Simulation summary

[PBE0-D3(BJ)/SMD//B3LYP-D4] the aqueous oxidation of the Ge-Ge bond of GeH(GeH3)(OH)-GeH3 (a cluster model of germanium) by HO2⁻, 3 further explicit waters, etchant at 1 mol/L, one-step oxidation (remark: this method missed its lab check; the change with temperature is unreliable; ωB97M-V's barriers for Ge and SiGe are far above those from measured etch rates): log10 of the per-bond transition state theory rate in s⁻¹ at 80 °C in 1 M etchant = 0.6
[ωB97M-V/C-PCM//B3LYP-D4] reaction of H₃PO₄ with the SiF₂O(SiH₂O)₂ ring (a cluster representing strained SiO₂) in water that breaks the Si–O bond of SiF₂-O, with 3 extra explicit water molecules and 1 M etchant, via an associative route (remark: this method missed its lab check; the change with temperature is unreliable): log10 of the per-bond transition state theory rate in s⁻¹ at 80 °C in 1 M etchant = 3.5, log10 of the per-bond transition state theory rate in s⁻¹ at 160 °C in 1 M etchant = 3.2
[PBE0-D3(BJ)/SMD//B3LYP-D4] oxidation of the SiGe model compound Si(GeH₃)(OH)₂–H at the Si–H bond with HO₂⁻ in aqueous solution, explicit solvation by 3 extra waters, 1 molar etchant, oxidation in more than one elementary step (remark: this method missed its lab check; the change with temperature is unreliable): log10 of the per-bond transition state theory rate in s⁻¹ at 80 °C in 1 M etchant = 5.2
[LC-ωPBE-D3(BJ)/SMD//B3LYP-D4] the aqueous cleavage of the Si-O bond of Si(OSiH3)2(OH)-OSiH3 (a cluster model of SiO2) by OH⁻, 3 further explicit waters, etchant at 1 mol/L, associative path (remark: this method missed its lab check; the change with temperature is unreliable): log10 of the per-bond transition state theory rate in s⁻¹ at 80 °C in 1 M etchant = 1.5
[PBE0-D3(BJ)/SMD//B3LYP-D4] the aqueous cleavage of the Sn-O bond of Sn(OH)3-OSn(OH)3 (a cluster model of SnO2) by HF2⁻ with NH4⁺, 3 further explicit waters, etchant at 1 mol/L, its parts already together, a path on which the metal first binds the new group (remark: this method missed its lab check; the change with temperature is unreliable; the metal has fewer neighbors than in many solids, so may react far more easily than its film; the metal may hold too few waters; ωB97M-V's barriers on metals are below measured ones; forms with a further bridge, which can be much lower, were left out): log10(k_Eyring/s⁻¹) per bond at 80 °C with 1 mol/L pre-associated etchant = 5.8
[DLPNO-CCSD(T)/CBS//B3LYP-D4 plus ωB97M-V/SMD solvation] Si-H scission by H2O (aq., SiH(GeH₃)₂-H cluster for SiGe), +3 explicit H2O, pure H2O, direct, no adduct (remark: this method missed its lab check; the change with temperature is unreliable): base-10 logarithm of the per-bond Eyring rate (s⁻¹) in neat water at 80 °C = -10.5, base-10 logarithm of the per-bond Eyring rate (s⁻¹) in neat water at 160 °C = -7.8
[LC-ωPBE-D3(BJ)/SMD//B3LYP-D4] reaction Si(OH)₃-OSn(OH)₃ + HF₂⁻ (aqueous Si–O cleavage, Sn silicate cluster model), with 3 extra explicit water molecules and 1 M etchant, via an associative route (remark: this method missed its lab check; the change with temperature is unreliable; the metal has fewer neighbors than in many solids, so may react far more easily than its film; the metal may hold too few waters; forms with a further bridge, which can be much lower, were left out): log10 of the per-bond transition state theory rate in s⁻¹ at 80 °C in 1 M etchant = 6.0
[PBE0-D3(BJ)/SMD//B3LYP-D4] the aqueous cleavage of the Si-Cl bond of SiH3-Cl by acid hydrolysis with H3O⁺, 3 further explicit waters, etchant at 1 mol/L, associative path (remark: this method missed its lab check; the change with temperature is unreliable; probably too high, as the hydronium must stay beside the bond): log10 of the per-bond transition state theory rate in s⁻¹ at 80 °C in 1 M etchant = 2.5, log10 of the per-bond transition state theory rate in s⁻¹ at 160 °C in 1 M etchant = 2.7